Calculated properties

At the LDA level, Ca$_{5}$Cd$_{4}$Sn (P4/mmm, #123) (remark: doubtful: it includes the strain energy of another functional's geometry) shows an E$_{f}$ of -0.44 eV per atom.
According to PBEsol, FrKNaAs (P-3m1) has a lowest optical-branch frequency at the BZ center (negative for an imaginary mode) of 21.83 cm⁻¹.